{"formula": "methylated amorphous SiO2 (a model of SiOCH), with 2.8 Si-CH3 and 1.4 OH per nm²", "case": "reaction OH* + toluidine → C7H8N* + H2O (toluidine = p-toluidine), 1.45 nm² cell, gas at 10 Pa", "xc": "transition-state theory on optB88-vdW//r2SCAN+rVV10", "remark": "r2SCAN+rVV10 missed its lab check on sticking probabilities; one patch of a glass that a learned potential made; the slab may have a lower form", "log10(net TOF / s⁻¹) at 150 °C, without competing reactions": -11.1, "log10(net TOF / s⁻¹) at 250 °C, without competing reactions": -9.2, "log10(net TOF / s⁻¹) at 350 °C, without competing reactions": -8.1, "log10(net TOF / s⁻¹) at 450 °C, without competing reactions": -7.2}